Simulation summary

## SnGeO4 (Cmmm)
SevenNet-0 (machine-learned potential) results
compression modulus: 197 GPa

## Al4NiPt2Ru (Cmmm), -1% biaxial strain parallel to (010)
r2SCAN results
electronic DOS in a window of about ±0.2 eV centered on the Fermi energy: 0.279 states/eV per atom
strain energy per atom: 1.604 meV atom⁻¹
average in-plane stress (tensile positive): -2.231 GPa

## ferberite (FeWO4) (P2/c)
WC results
net magnetic moment μ: 0.67 Bohr magnetons per atom

## Ga2Mn5Ge (I-4m2), +2% biaxial strain parallel to (001)
r2SCAN results
remark: not the ground state
theoretical band gap Eg: 0.00 eV

## Rh5MgP (P4/mmm)
PBEsol results
ΔHf: -0.36 eV per atom

## Li2SiSe2S (Cmc21)
RS-DDH results
theoretical minimum vertical band gap: 3.920 eV

## GaIn2P3 (P-4m2)
PBEsol results
cell volume per atom: 23.5 Å³ per atom

## Pd3Te8 (R-3)
MS0 results
theoretical band gap Eg: 0.00 eV

## Sn3Zr2Se10 (C2/m), ε_[010] = +1.6%, uniaxial
LDA results
cell volume per atom: 24.8 Å³ per atom

## Fe6CoPt2Rh (P4mm)
PBEsol results
ΔHf: -0.06 eV per atom

## SnAuSb (F-43m)
r²SCAN+D3(BJ) results
Fermi velocity averaged over the Fermi surface: 6.513 10⁵ m/s

## Ruddlesden-Popper Ba2ZrO4 (I4/mmm), +4.5% shear strain between [001] and [100]
r2SCAN results
remark: doubtful
CBM effective mass: 0.56 m_0

## Zn2CaCs2S4 (C2/m)
r²SCAN+SOC results
cell volume per atom: 26.7 Å³ per atom

## Ga5AlSb4As2 (Cm)
PBEsol results
ΔHf: -0.17 eV per atom

## NiCuTi4 (P4/mmm), under 4 GPa pressure
rVV10 results
electronic DOS in a window of about ±0.2 eV centered on the Fermi energy: 0.621 states/eV per atom

## ZnSr2O2Cl2 (C2/m)
mBJ results
CBM effective mass: 0.53 m_0

## ReWMoTaSe8 (Pmm2)
OFR2 results
remark: doubtful: it includes the strain energy of another functional's geometry
ΔHf: -0.60 eV per atom

## Cu3Zn4 (I4/mmm), ε_[110] = -3%, uniaxial
r2SCAN results
a: 2.906 angstrom
unit cell dimension c: 20.98 angstrom
D_calc: 8.480 g/cc
mean nearest-neighbour (NN) spacing: 2.497 angstrom
minimum first-shell distance around Cu: 2.476 angstrom
longest Cu bond length in the first coordination shell: 3.074 angstrom

## Ti4MgCaO10 (Amm2), ε_[001] = +0.5%, uniaxial
HSE06 results
cell volume per atom: 14.0 Å³ per atom

## PbB2ZrO6 (R-3), under 8 GPa pressure
LDA results
cell volume per atom: 11.2 Å³ per atom

## Co4RhNi (P-6m2)
r²SCAN+rVV10 results
ΔHf: 0.02 eV per atom

## Sr2YScAg4Zn4 (C2/m), +3.38% shear strain between [001] and [010]
r2SCAN results
mean nearest-neighbour (NN) spacing: 2.805 angstrom
minimum first-shell distance around Ag: 2.588 angstrom
longest Ag bond length in the first coordination shell: 3.101 angstrom

## Ti2ZrSnO8 (P422)
HSE06 results
theoretical band gap Eg: 2.82 eV

## Hg2Pb2SeTe3 (P-4m2)
PBEsol results
direction-averaged hole mass mh (harmonic mean): 0.379 m_0